{"formula": "low-density a-InGaZnO4 model with ρ = 5.24 g·cm⁻³", "case": "O atom (bonded to 2 Ga and 1 Zn; 3.11 Å from the defect) at an O vacancy holding one H (charge +1; as H on metal; the missing O was bonded to 1 Ga and 2 Zn; nearest metals Ga at 1.6 Å, Zn at 2.0 Å, Zn at 2.1 Å, Zn at 3.4 Å and Ga at 3.6 Å)", "xc": "HSE06 on r²SCAN geometries", "remark": "such values missed their lab check; a learned potential made the glass", "electric quadrupole coupling constant C_Q of the O-17 nucleus [MHz]": 4.27}